KCaSmBr6 in P-31c; hybrid DFT (HSE06) (remark: 4f levels left out); calculated band gap 5.54 eV